DFT results

* S substituting for Ge at the NiGe(001)/Ge(001) interface, 1.03·10¹⁴ at./cm²: DFT-r2SCAN (remark: the Fermi level reaches a band edge; an idealized interface; this method failed its lab check) electron barrier 0.39 eV, hole barrier -0.04 eV
* tetragonal YSi₂ (001) on a trigonal Nd₂O₂Se (011̄1) substrate: r²SCAN+rVV10 (remark: this method failed a lab check: work of separation) work of separation 0.96 J/m²
* hexagonal Hf (0001) on a cubic LuS (100) substrate: r²SCAN+rVV10 work of separation 2.21 J/m², shortest distance across 2.66 Å, contact potential 2.23 eV
* cubic TaC (100) on a trigonal HfS₂ (0001) substrate: r²SCAN+rVV10 shortest distance across 2.71 Å, interface dipole -1.54 eV
* P21/m PbTi3O7(001) on I41/a CaMoO4(112): r²SCAN+rVV10 with HSE06 band edges valence offset (film less substrate) 1.90 eV, conduction offset (film less substrate) 0.36 eV
* interface between Cu and InAlP₂ (110): DFT-r2SCAN interface energy 1.03 J/m²
* cubic CdSe (100) covered by chalcopyrite CuInTe₂ (001), coincidence cell 2: r²SCAN+rVV10 (remark: not checked against measurements) valence offset (film less substrate) 1.33 eV, conduction offset (film less substrate) 0.70 eV
* interface between Ta₂Si and Si (111), with Se segregated at the interface: DFT-r2SCAN interface energy 1.34 J/m²
* cubic GaP (100) on a tetragonal ZnSnP₂ (100) substrate, coincidence cell 3: r²SCAN+rVV10 shortest distance across 2.34 Å
* rhombohedral SrCN₂ (011̄2) on a rhombohedral CaCN₂ (112̄0) substrate: r²SCAN+rVV10 work of separation 0.67 J/m², shortest distance across 2.37 Å, interface dipole 0.39 eV
* cubic Fe (100) on half-Heusler YNiSb (100): r²SCAN+rVV10 with HSE06 band edges (remark: this method failed a lab check: a barrier's change between two metals on one substrate) electron barrier 0.18 eV, hole barrier 0.22 eV
* amorphous Hf0.9Al0.1O1.95 on monolayer WSe2: dielectric-dependent PBE0 (remark: a learned potential made the glass; this method failed its lab check) calculated insulator gap 6.067 eV
* GaAs/In₀.₃₁₂₅Ga₀.₆₈₇₅As₀.₆₈₇₅P₀.₃₁₂₅ heterojunction (substrate: GaAs(001)): HSE06 + spin-orbit coupling electron barrier from the first layer into the second -0.090 eV, hole barrier from the first layer into the second 0.030 eV, calculated first layer's gap 1.304 eV, calculated second layer's gap 1.244 eV
* cubic CdSe (110) covered by tetragonal AgAlSe₂ (101): r²SCAN+rVV10 with HSE06 band edges valence offset (film less substrate) 0.08 eV, conduction offset (film less substrate) 1.00 eV
* amorphous Y0.8Zr0.2O1.6 on GaN: DFT-r2SCAN (remark: a learned potential made the glass) insulator density 5.006 g/cm³, insulator's optical permittivity 3.880
* hexagonal CdSe (101̄0) on a cubic Rb₂PbCl₆ (111) substrate: r²SCAN+rVV10 work of separation 0.36 J/m², shortest distance across 2.21 Å, interface dipole 0.08 eV
* largely disordered Y₃Ni/a-ZrO₂ stack, with 2 O/nm² at the interface: DFT-r2SCAN (remark: a learned potential made the glass; this method failed its lab check) effective work function 3.559 eV
* R-3c AlF3(10-14) on Fm-3m Rh(111): r²SCAN+rVV10 (remark: an idealized interface; this method failed its lab check) inverse interface capacitance with relaxed ions -7.3 m²/F, added equivalent oxide thickness with relaxed ions -2.5 Å
* ZrSSe on SnS: r²SCAN+rVV10 (remark: unreliable, as it has next to no gap) binding energy 17.86 meV/Å², spacing 3.296 Å, interface dipole 0.344 eV
* interface between Pd₂Ga and AlGaN₂ (0001): r²SCAN with HSE06 band edges (remark: this method failed its lab check) electron barrier 1.90 eV, hole barrier 2.28 eV
* LaInO₃ (100)–Cr (110) interface: r²SCAN+rVV10 spacing 1.21 Å
* Sb (011̄2)–monolayer SnO interface: r²SCAN+rVV10 with HSE06 band edges (remark: this method failed a lab check: a barrier's change between two contacts, against spectra) electron barrier 1.879 eV, hole barrier 2.11 eV
* cubic BeSe (110) covered by tetragonal CuGaS₂ (110): DFT-HSE06 valence offset (film less substrate) 0.37 eV
* tetragonal AcOBr (001) on a tetragonal InGaSb₂ (001) [zincblende (100)] substrate: r²SCAN+rVV10 work of separation 0.48 J/m², shortest distance across 2.97 Å, interface dipole -0.14 eV
* I-42m NiSi3P4(102) on Fm-3m HfO2(110): r²SCAN+rVV10 work of separation 1.80 J/m², shortest distance across 1.66 Å, interface dipole 3.00 eV
* Zr3Si2 on Si(001), with segregated N: r²SCAN with HSE06 band edges (remark: this method failed its lab check) electron barrier 0.19 eV, hole barrier 0.93 eV
* R-3m SrCN2(01-12) on Pmc21 InGaN2(100) [wurtzite (11-20)]: r²SCAN+rVV10 work of separation 0.95 J/m², shortest distance across 2.04 Å, interface dipole -2.16 eV
* tetragonal TaTe₄ (100) on a cubic BaZrO₃ (100) substrate: r²SCAN+rVV10 (remark: this method failed a lab check: work of separation) work of separation 0.39 J/m²
* In₀.₅₆₂₅Al₀.₁₈₇₅Ga₀.₂₅P/GaAsP (12.5% P) heterojunction (substrate: GaAs(110)): HSE06 + spin-orbit coupling electron barrier from the first layer into the second -0.197 eV, hole barrier from the first layer into the second -0.502 eV, calculated first layer's gap 2.085 eV, calculated second layer's gap 1.387 eV
* fcc Ag (100) on a tetragonal FeF₂ (001) substrate: r²SCAN+rVV10 (remark: this method failed a lab check: work of separation) work of separation 0.87 J/m²
* AlF₃ (112̄0)–Pb (111) interface: r²SCAN+rVV10 with HSE06 band edges electron barrier 0.87 eV
* cubic SrF₂ (110) covered by orthorhombic LaScO₃ (001): r²SCAN+rVV10 with HSE06 band edges valence offset (film less substrate) 3.00 eV, conduction offset (film less substrate) -0.24 eV